Simulation summary

[r2SCAN molecular dynamics] bare (0001) surface of β-Si3N4 in a reconstructed form, one impact of a neutral 15 eV Ar atom, θi = 0°, aim point 0.1 Å off the centre of the largest gap between the top atoms, impact parameters 0.24 Å to N (1.7 Å below the top) and 1.54 Å to Si (1.9 Å below the top), T = 0 K (remark: not checked against measurements; one trajectory, not a mean): number of ruptured substrate bonds in the final configuration = 0.00
[RPBE molecular dynamics] bare (100)-oriented MgO surface, one impact of a neutral 50 eV Ar atom, incident along the normal, aimed at a point 0.1 Å from the middle of the widest gap between the top atoms, on a line that passes 1.40 Å from O at the top and 1.45 Å from Mg at the top, slab at 0 K (remark: not checked against measurements; one trajectory, not a mean): number of original slab bonds still broken between the remaining atoms after relaxation = 0.00
[r2SCAN molecular dynamics] bare amorphous Al2O3, one impact of a neutral 50 eV Ar atom, 0 K slab, normal-incidence trajectory whose line lies 0.79 Å from O 0.6 Å under the top and 0.88 Å from Al 1.2 Å under the top (remark: not checked against measurements; one trajectory, not a mean; a learned potential made the glass): number of original slab bonds still broken between the remaining atoms after relaxation = 5, number of new slab bonds among the atoms that stay, after relaxing = 7
[r2SCAN molecular dynamics] HfO2(-111) (monoclinic, fluorinated, 18.3 F/nm²), one impact of a neutral 75 eV Ar atom, incident along the normal, aimed at a point 0.1 Å from the middle of the widest gap between the top atoms, on a line that passes 1.73 Å from F 1.0 Å above the top and 1.85 Å from F 0.3 Å above the top, slab at 0 K (remark: not checked against measurements; an atom too slow to escape was removed all the same; one trajectory, not a mean): number of original slab bonds still broken between the remaining atoms after relaxation = 13, number of new slab bonds among the atoms that stay, after relaxing = 10
[r2SCAN molecular dynamics] clean (110) surface of tungsten, one impact of a neutral 35 eV Ar atom, 0° incidence, aimed 0.1 Å from the midpoint of the widest opening between the uppermost atoms, line of flight 1.57 Å from a top-layer W atom and 1.73 Å from a second top-layer W atom, T_slab = 0 K (remark: not checked against measurements; a longer run might end differently; one trajectory, not a mean): number of ruptured substrate bonds in the final configuration = 0.00
[r2SCAN molecular dynamics] bare (100)-oriented TiN surface, one impact of a neutral 25 eV H atom, incident along the normal, aimed at a point 0.1 Å from the highest Ti atom, on a line that passes 0.10 Å from Ti 0.2 Å below the top and 0.10 Å from N 2.2 Å below the top, slab at 0 K (remark: not checked against measurements; the pseudopotentials make the closest collision's repulsion too high; one trajectory, not a mean; leaves out the loss to the electrons, which may be larger): number of ruptured substrate bonds in the final configuration = 0.00
[r2SCAN molecular dynamics] rearranged form of amorphous SiO2 with F, one impact of a neutral 35 eV Ar atom, incident along the normal, aimed at a point 0.1 Å from the highest Si atom, on a line that passes 0.89 Å from F 0.8 Å above the top and 0.10 Å from Si 0.4 Å below the top, slab at 0 K (remark: not checked against measurements; one trajectory, not a mean; a learned potential made the glass): number of original slab bonds still broken between the remaining atoms after relaxation = 1, number of new slab bonds among the atoms that stay, after relaxing = 2